First-principles data

At the r2SCAN level, Ca at the Σ5 (001) twist grain boundary in bcc Mo (one solute atom per 0.99 nm²) (remark: not checked against measurements) shows a solute segregation energy at the as-cleaved fracture surface, no redistribution to more stable sites, relative to a substitutional site in bulk Mo (negative means attraction to the surface) of -3.97 eV.